Simulation summary

trigonal NiRh₂Ti₃ intermetallic (P-3m1); r²SCAN; DOS near EF (about ±0.2 eV) 1.111 states/eV per atom